First-principles data

Within HSE06 on r2SCAN+rVV10 geometries, tetragonal (P42/nmc) HfO2 with Y on 12.5% of the cation sites and F on 6.25% of the anion sites (stress-free, one quasi-random Hf28Y4O60F4 cell) (remark: not checked against measurements; the tetragonal cell is distorted, and is tetragonal only on average) is found to have a computed band gap (counting any defect levels) of 6.2 eV. Within r2SCAN+rVV10, H2S adsorbed on Si(111), with one H on each top Si atom (coverage 0.87 per nm², intact) is found to have a net Bader charge on the adsorbate of -0.01 e and a vacuum level shift on adsorption of 0.03 eV.